DFT results

We ran RPBE on NiAs-type IrSn and found that its lattice parameter along the a axis is 4.060 Å and its c is 5.685 Å. When it is measured, a = 3.98 Å (B8_1).

When the 180° domain wall on the (10-10) plane in wurtzite Al0.500Sc0.500N (IDB* zigzag inversion boundary, a single random decoration of 216 lattice sites) is calculated with HSE06 on r2SCAN+rVV10 geometries (remark: not checked against measurements), the domain wall energy density is 129 mJ/m² and the mean E_b for domain wall motion by one step, wall kept flat is 135 mJ/m².

When the gas-phase dissociative electron attachment e⁻ + MoO2Cl(NEt2) → MoO2Cl + NEt2⁻ is calculated with PBE0-D3(BJ)//ωB97X-D3(BJ) (remark: not checked against measurements), the thermochemical onset at 0 K is 3.04 eV.

When an In atom (bonded to 5 O; 3.53 Å from the defect) at an O vacancy (charge +2; the missing O was bonded to 2 In, 1 Ga and 1 Zn; nearest metals Zn at 2.5 Å, In at 2.8 Å, Ga at 2.8 Å, In at 3.3 Å and In at 3.5 Å) in amorphous indium gallium zinc oxide with an atomic ratio of In:Ga:Zn = 3:2:1 is calculated with r²SCAN (remark: such values missed their lab check, which had only other elements; a learned potential made the glass; includes a lasting rearrangement of the glass; the sign means little, as η is near 1), the ¹¹⁵In NQCC (C_Q) is 159 MHz and the EFG tensor asymmetry is 0.99.

We ran transition-state theory on r2SCAN+rVV10 on the reaction N-H* + HfCp(NMe2)3 → N-Hf(C5H5)(NMe2)2* + HNMe2 (HfCp(NMe2)3 = (cyclopentadienyl)tris(dimethylamido)hafnium) at a full inhibitor layer of acetic acid (bound by AcOH + NH2* → C2H3O2* + NH3; 4.3 per nm²) on a-Si3N4 with 4.3 NH2/nm² and 4.3 NH/nm² (1.16 nm² periodic slab, gas held at 10 Pa) (remark: not checked against measurements; a spectator ligand has slipped on or left its metal; from a constrained structure, not a true saddle; its edge-sharing tetrahedra may be unusually reactive; one patch of a glass that a learned potential made; the slab has a lower form; with estimated vibrations) and found that its log₁₀ of the net reaction rate per surface site (s⁻¹) at 150 °C, side reactions ignored is -20.6, its log₁₀ of the net reaction rate per surface site (s⁻¹) at 250 °C, side reactions ignored is -17.5 and its log₁₀ of the net reaction rate per surface site (s⁻¹) at 350 °C, side reactions ignored is -15.4.

We ran transition-state theory on r2SCAN+rVV10 on the reaction Ru(dmpd)2 → C14H21Ru* + H* (by C-H scission; Ru(dmpd)2 = bis(2,4-dimethylpentadienyl)ruthenium) at a full inhibitor layer of acetic acid (bound by AcOH → C2H3O2* + ½ H2; 7.6 per nm²), less one molecule per cell, on pristine Ru(0001) (1.57 nm² periodic slab, gas held at 10 Pa) (remark: not checked against measurements; a product has no bond to the surface, and might desorb; assumes that the H is carried off; with estimated vibrations) and found that its log₁₀ of the net reaction rate per surface site (s⁻¹) at 150 °C, side reactions ignored is -17.4, its log₁₀ of the net reaction rate per surface site (s⁻¹) at 250 °C, side reactions ignored is -14.6 and its log₁₀ of the net reaction rate per surface site (s⁻¹) at 350 °C, side reactions ignored is -12.7.

When the P–Hf pair (neutral atoms, isolated) (lowest-lying state found, central collision (b = 0), energy in the centre-of-mass frame) is calculated with scalar-relativistic PBE0 (remark: not checked against measurements), the minimum internuclear distance at a collision energy of 1000 eV is 0.567 Å and the minimum internuclear distance at a collision energy of 3000 eV is 0.3983 Å.

We ran B2GP-PLYP-D3(BJ)//ωB97X-D3(BJ) on the gas-phase ion-pair formation e⁻ + Sn(NHMe)(NEtMe) → Sn(NHMe)⁻ + NEtMe⁺ (rearranged) + e⁻ (remark: not checked against measurements) and found that its thermochemical onset at 0 K is 7.35 eV.

We ran one-shot HSE06 on r2SCAN+rVV10 orbitals and geometries on a freestanding HfO2 membrane with (100) faces and 7 cation layers, derived from the tetragonal P42/nmc polymorph (clean slab, indexed to a 3.6 × 3.6 × 5.2 Å bulk cell) (remark: this method missed its lab check; the k-mesh can miss a band edge) and found that its bulk-referenced ionization potential (average of the two surfaces) is 6.89 eV.

When ZrCl4 adsorbed on bare MgO(100) (coverage 0.71 per nm², intact) is calculated with r2SCAN+rVV10 (remark: a bond of the surface opens), the adsorption-induced deformation energy of the surface is 1.49 eV, the adsorbate deformation energy is 2.32 eV, the interaction term of the adsorption energy, with adsorbate and surface in their deformed geometries is -6.23 eV, the non-local dispersion part of the adsorption energy is -0.48 eV, the ZPE change on adsorption is 0.03 eV and the highest harmonic vibrational frequency of the adsorbate is 669 1/cm.

When the gas-phase reaction GeH3(SiH3) → GeH2 + SiH4 is calculated with r2SCAN-D4//PBE0-D3(BJ) (remark: the same calculation in ωB97M-V missed its lab check; the saddle lies below the separated products), the enthalpy of activation, ΔH‡, at T = 298 K for one step is 141.0 kJ/mol.

We ran r2SCAN+rVV10 on the reaction IMe → C5H7N2* + H* (by C-H scission, with the H going to the surface's N; IMe = 1,3-dimethylimidazol-2-ylidene) on pristine (100) surface of TiN (1.16 nm² of surface per supercell) (remark: not checked against measurements) and found that its energy of the adsorbed products relative to the separated reactants is -0.83 eV.

We ran transition-state theory with Eckart tunneling on ωB97M-V//ωB97X-D3(BJ) on the gas-phase reaction SiCl3(CH2CH2CH3) + Si(OSiH3)3 → SiCl2(CH2CH2CH3) + SiCl(OSiH3)3 (second reactant: a molecular model of an E′ centre, which is a threefold Si with an unpaired electron; surface modeled: silica) (remark: not checked against measurements) and found that its log10 of the high-pressure-limit rate constant (cm³ molecule⁻¹ s⁻¹) at 100 °C is -24.6, its log10 of the high-pressure-limit rate constant (cm³ molecule⁻¹ s⁻¹) at 200 °C is -23.0, its log10 of the high-pressure-limit rate constant (cm³ molecule⁻¹ s⁻¹) at 300 °C is -21.9 and its log10 of the high-pressure-limit rate constant (cm³ molecule⁻¹ s⁻¹) at 400 °C is -21.1.

When an O atom (bonded to 1 In, 2 Ga and 1 Zn at 2.00 to 2.25 Å) in amorphous indium gallium zinc oxide with an atomic ratio of In:Ga:Zn = 1:4:1 (defect-free, melt-quenched sample 2) is calculated with HSE06 on r2SCAN geometries (remark: such values missed their lab check; a learned potential made the glass), the nuclear quadrupole coupling constant C_Q of ¹⁷O is -4.38 MHz.

We ran rev-vdW-DF2 on decomposition of surface-bound CH3C to surface CH3 and a C adatom on Si-terminated tetragonal WSi2(112) (remark: this method missed its lab check) and found that its transition-state energy relative to the adsorbed reactant is 2.31 eV.

When gaseous SiCl2(NH2) (name: amidodichlorosilicon) is calculated with ωB97M-V//ωB97X-D3(BJ), the E(cation, optimized) − E(cation, neutral geometry) is -1.32 eV and the energy change of the anion on relaxation from the neutral geometry is -1.11 eV.

When a Ga atom (with a share of the trapped electrons; neighbours O at 1.85, 1.90 and 1.93 Å; nearest metal Ga at 2.47 Å; 1.4 Å from the defect) at an O vacancy (charge 0; the missing O was bonded to 2 Ga and 1 Zn; nearest metals Ga at 1.4 Å, Ga at 1.4 Å, Zn at 2.1 Å, In at 3.1 Å and Zn at 3.2 Å) in amorphous indium gallium zinc oxide with an atomic ratio of In:Ga:Zn = 1:1:2 is calculated with r²SCAN (remark: a learned potential made the glass), the Δn_s in the atomic sphere relative to the same atom without the defect is 0.07.

When In incorporated on the Ga sublattice in zinc-blende GaAs (F-43m) is calculated with DD-RSH-CAM, the closest indium–arsenic distance, charge state 0 is 2.57 Å and the displacement of In from the lattice site in charge state 0 is 0.03 Å.

We ran HSE06-D3(BJ)//r2SCAN+rVV10 on the etch step (*Si)3SiF + CF2(g) → (*Si)2SiF-CF2-*Si (CF2 inserting into the Si-Si back bond) on Si(111) with every top Si atom bearing a single F (periodic surface cell, 1.15 nm² in area) (remark: r2SCAN+rVV10 missed its lab check on barriers) and found that its reaction barrier with respect to the adsorbed reactant is 0.27 eV, its transition-state energy relative to the separated reactants is 0.16 eV, its E_a,rev is 1.11 eV and its E_a,overall (largest rise from any state to a later one) is 0.27 eV.

When the gas-phase reaction Zn(GeH3)Cl → ZnCl + GeH3 is calculated with a collision-limit estimate on ωB97M(2)//PBE0-D3(BJ) (remark: not checked against measurements), the log10 k_∞ (s⁻¹), upper bound, 200 °C is -14.6, the log10 k_∞ (s⁻¹), upper bound, 300 °C is -9.0 and the log10 k_∞ (s⁻¹), upper bound, 400 °C is -5.0.

We ran HSE on a Zn interstitial in zinc-blende InP (F-43m) and found that its closest zinc–phosphorus distance, charge state +2 is 2.49 Å and its closest zinc–phosphorus distance, charge state +1 is 2.50 Å.

When the reaction SiH4* + F* → SiH3* + HF* on the Mo(111) surface is calculated with optB88-vdW//rev-vdW-DF2 (remark: not checked against measurements), the surface reaction energy ΔE, each adsorbate in its own cell is -0.02 eV.

We ran r²SCAN on an O atom (bonded to 2 Ga and 1 Zn; 2.84 Å from the defect) at an O vacancy holding two H (charge +2; as one H on metal and a hydroxyl; the missing O was bonded to 2 In and 1 Ga; nearest metals Ga at 1.7 Å, In at 2.0 Å, In at 2.4 Å, Ga at 3.3 Å and Zn at 3.8 Å) in low-density a-InGaZnO4 (ρ = 4.75 g/cm³) (remark: such values missed their lab check; a learned potential made the glass; the sign means little, as η is near 1) and found that its nuclear quadrupole coupling constant C_Q of ¹⁷O is -4.95 MHz and its EFG tensor asymmetry is 0.94.

We ran HSE06-D3//r2SCAN+rVV10 on BuOH adsorbed on amorphous SiO2 with 4.1 F per nm² (coverage 0.69 per nm², intact) (remark: not checked against measurements; one small patch, and a learned potential made the glass; the surface is metastable, as it has a lower form) and found that its E_slab+ads − E_slab − E_ads,free is -0.68 eV.

We ran r²SCAN on interstitial H near the interface of nitrided SiO2 on 4H-SiC(11-20) (5.5 Å into the amorphous SiO2 from interface 1, bonded to 1 O at charge +1, bonded to 1 Si at charge -1, Fermi level at the VBM of 4H-SiC, against H2 molecules) (remark: one site in one model; not checked against measurements) and found that its formation energy of the defect with charge q = 0 is 2.25 eV.

We ran PBE0-D3(BJ)/SMD//B3LYP-D4 with no outer waters on the aqueous conversion of [Zr(C2H5NO2)(OH)2(H2O)4]²⁺ (distorted dodecahedral, singlet, ligand bound by 2 carboxyl O, protonated at amine N) to [Zr(C2H5NO2)(OH)2(H2O)3]²⁺ (octahedral, singlet, ligand bound by 1 carboxyl O, protonated at amine N) (balanced by liquid water; ligand, in any protonation state: glycinate) (remark: not checked against measurements) and found that its standard Gibbs free energy change at 25 °C is -9.9 kJ/mol.

We ran r2SCAN+rVV10//rev-vdW-DF2 on H atom transfer from adsorbed CH3N to the Si-terminated CoSi2(111) surface, leaving CH2N* (remark: not checked against measurements) and found that its surface reaction energy ΔE, each adsorbate in its own cell is -0.29 eV.

When Ta incorporated on the Ce sublattice in ceria (CeO2) (Fm-3m) is calculated with r²SCAN, the Q_Bader(Ta), q = +1 is 2.98 e.

When a vanadium substitutional in cubic C (Fd-3m) (charge state q = 0, spin S = 1/2) is calculated with r²SCAN (remark: rough, as its electronic state depends on the k-points), the on-site IFC of V (softest axis) is 33.3 eV/Å², the on-site force constant of V along the intermediate principal axis is 34.7 eV/Å² and the on-site spring constant k_max of vanadium in the direction of greatest stiffness is 39.4 eV/Å².

When a surface Ru atom (bonded to 6 Al and 4 Ru, and to C and O of the adsorbate; 0.1 Å above the adsorbate-free surface's top heavy atom) beside intact adsorbed EtCOOH on bare, unpassivated (110) RuAl (adsorption density 1.00 nm⁻²) is calculated with r2SCAN ΔSCF on r2SCAN+rVV10 geometries (remark: its lab check passed, but had no case like this), the binding energy offset of the ruthenium 3d5/2 photoemission peak from the substrate's own peak is 0.49 eV, the Ru 3d5/2 CLS in the initial-state approximation, relative to the substrate peak is 0.47 eV and the relaxation contribution to the Ru 3d5/2 chemical shift with respect to the substrate peak is 0.02 eV.

We ran r2SCAN-D4//ωB97X-D3(BJ) on the gas-phase dissociative ionization e⁻ + IrCp(PF3) → IrCp + PF3⁺ + 2 e⁻ (remark: not checked against measurements; a ground state's spin is unsure) and found that its thermochemical onset at 0 K is 14.10 eV.

We ran r2SCAN ΔSCF on r2SCAN+rVV10 geometries on a Si atom (in Cl3Si; bonded to 3 Cl, and to F of the surface) of reacted SiCl4 (split into Cl3Si (on F) and Cl (on Al)) on AlN(0001), with three F for every four top Al atoms (coverage 1.00 per nm²) (remark: not checked against measurements; the slab has an unscreened polarization field; other products may be lower) and found that its Si 2p3/2 CLS relative to Si coordinated to 4 Cl in an isolated SiCl4 molecule is 0.77 eV, its Si 2p3/2 binding-energy shift excluding final-state relaxation, relative to Si coordinated to 4 Cl in gaseous SiCl4 is 1.58 eV and its electronic relaxation part of the silicon 2p3/2 XPS shift, referenced to Si attached to 4 Cl in SiCl4 vapour is -0.81 eV.